First-principles data

At the r2SCAN meta-GGA level, the (10-10) surface of Li5In4 (P-3m1) (8.2 Å film) (remark: doubtful: the cells may differ in a second way, such as a distortion that only some of them made, so their differences needn't come from the stated change) shows an average DOS within approximately ±0.2 eV of the Fermi level of 0.296 states/eV per atom. According to PW91, B2 CoAl has an average DOS within approximately ±0.2 eV of the Fermi level of 0.445 states/eV per atom and a ⟨v<sub>F</sub>⟩ of 3.070 10⁵ m/s. According to MS2, tetragonal NaAlGe (P4/nmm, tetragonal) has an average DOS within approximately ±0.2 eV of the Fermi level of 0.130 states/eV per atom. According to optB88-vdW, the (100) surface of TaW5 (P2/m) (5.5 Å film) has an average DOS within approximately ±0.2 eV of the Fermi level of 0.954 states/eV per atom. According to PBEsol+SOC, a (001) film of WMo (about 13 Å thick ({110} on the underlying cubic axes), with Ta for the outermost Mo) (remark: doubtful: the average over energy may be far from the value at the Fermi level itself, and can even change the other way) has an average DOS within approximately ±0.2 eV of the Fermi level of 0.697 states/eV per atom. At the LDA (VWN) level, a cubic Cr(111) slab (Im-3m, cubic) (4.9 Å film) shows an average DOS within approximately ±0.2 eV of the Fermi level of 1.355 states/eV per atom. According to DFT (PBE), the (11-20) surface of Cr3Te2Se (P-6m2) (3.8 Å film) has an average DOS within approximately ±0.2 eV of the Fermi level of 0.315 states/eV per atom, a spin polarisation near the Fermi level of 86.39 % and a largest local spin magnetic moment μ<sub>spin</sub> of 4.296 Bohr magnetons. According to PW91, a monoclinic Pd<sub>2</sub>GeSi(100) slab (P2<sub>1</sub>, monoclinic) (4.9 Å film) has an average DOS within approximately ±0.2 eV of the Fermi level of 0.271 states/eV per atom.